Computed values

Pt(CH2CHCH2)2 adsorbed on Si-terminated PtSi(011) (axes b < a < c) precovered with 5.7 Cl per nm², 1.58 nm² cell by rev-vdW-DF2 → shortest bond from adsorbate Pt to surface Si 2.36 Å, shortest bond from adsorbate Pt to surface Pt 2.83 Å, shortest bond from adsorbate C to surface Si 1.89 Å, longest Pt-C bond length within the adsorbate 2.41 Å, longest C-C bond length within the adsorbate 1.50 Å